The reaction HfCp(NMe2)3 → Hf(C5H5)(NMe2)2* + NMe2* (HfCp(NMe2)3 = (cyclopentadienyl)tris(dimethylamido)hafnium) at a full inhibitor layer of butanal (bound by butanal → C4H7O* + ½ H2; 3.8 per nm²) on Ru (0001), bare (1.57 nm² cell) was studied in optB88-vdW//r²SCAN+rVV10 (remark: not checked against measurements; an unconfirmed saddle), where its saddle-point energy relative to the isolated reactants equals 1.48 eV, its transition-state energy relative to the adsorbed state equals 2.44 eV and its ΔETS, inhibited minus uninhibited surface, each at its best site equals 3.19 eV.

Within optB88-vdW//r²SCAN+rVV10, the reaction Ru(PhEt)(Et-chd) → Ru(PhEt)* + Et-chd (Ru(PhEt)(Et-chd) = (1-ethyl-1,4-cyclohexadiene)(ethylbenzene)ruthenium) on non-crystalline Si3N4 with 4.3 surface NH2 and 4.3 surface NH per square nanometer (1.16 nm² cell) (remark: r2SCAN+rVV10 missed its lab check on barriers; a lower path may exist; an approximate top, which may be no true saddle; its edge-sharing tetrahedra may be unusually reactive; one patch of a glass that a learned potential made; the slab has a lower form) is found to have a saddle-point energy relative to the isolated reactants of 0.95 eV.

Within ωB97M-V//r²SCAN+rVV10, the reaction [C2H2O2]H* + RuO4 → [C2H2O2]ORuO2(OH)* at a full inhibitor layer of acetic acid (bound by AcOH + OH* → C2H3O2* + H2O; 0.7 per nm²) on methylated a-SiO2 (SiOCH model) with 2.8 Si-CH3 and 1.4 OH per nm² (1.45 nm² cell) (remark: not checked against measurements; its electronic state is in doubt; one patch of a glass that a learned potential made; the slab may have a lower form) is found to have a saddle-point energy relative to the isolated reactants of 0.85 eV and a transition-state energy relative to the adsorbed state of 1.45 eV.

Within r²SCAN+rVV10, the reaction [S]* + HfCp(NMe2)3 → NMe2* + [S]Hf(C5H5)(NMe2)2* (HfCp(NMe2)3 = (cyclopentadienyl)tris(dimethylamido)hafnium) at a full inhibitor layer of butanethiol (bound by BuSH → C4H9* + S* + ½ H2; 2.7 per nm²) on W (110), bare (1.48 nm² cell) (remark: not checked against measurements; from a constrained structure, not a true saddle) is found to have a saddle-point energy relative to the isolated reactants of 1.35 eV and a transition-state energy relative to the adsorbed state of 2.26 eV.

The reaction [C4H9O3P]H* + MoOCl4 → [C4H9O3P]MoOCl3* + HCl at a full inhibitor layer of butylphosphonic acid (bound by BuPO3H2 + OH* → PC4H10O3* + H2O; 5.4 per nm²) on non-crystalline Al2O3 with 7.2 surface OH groups per square nanometer (1.11 nm² cell) was studied in optB88-vdW//r²SCAN+rVV10 (remark: not checked against measurements; from a constrained structure, not a true saddle; one patch of a glass that a learned potential made; the reference layer relaxed to a lower form; the slab has a lower form; the true top may be higher), where its saddle-point energy relative to the isolated reactants equals 0.65 eV and its transition-state energy relative to the adsorbed state equals 1.33 eV.

The reaction O-H* + HfCp2Cl2 → O-Hf(C5H5)Cl2* + CpH (HfCp2Cl2 = dichlorobis(cyclopentadienyl)hafnium) at a full inhibitor layer of butanethiol (bound by BuSH + OH* → C4H9S* + H2O; 3.3 per nm²) on non-crystalline HfO2 with 6.7 surface OH groups per square nanometer (1.19 nm² cell) was studied in HSE06-D3(BJ)//r²SCAN+rVV10 (remark: not checked against measurements; a surface atom is drawn up, over an unknown barrier; from a constrained structure, not a true saddle; one patch of a glass that a learned potential made), where its saddle-point energy relative to the isolated reactants equals 1.36 eV, its transition-state energy relative to the adsorbed state equals 2.27 eV and its ΔETS, inhibited minus uninhibited surface, each at its best site equals 2.19 eV.